Computed values

* wurtzite GaN (space group P63mc), vacancy of N next to interstitial H, charge +1, spin 1/2, about Cs symmetry, nucleus: Ga with 4 N at 1.94 to 1.95 Å, 3.12 Å from the atom with the most spin, mean of 2 alike: r2SCAN on HSE06 geometries (remark: this charge is never the stable one; the sign means little, as η is near 1) ⁶⁹Ga quadrupolar coupling constant CQ 5.22 MHz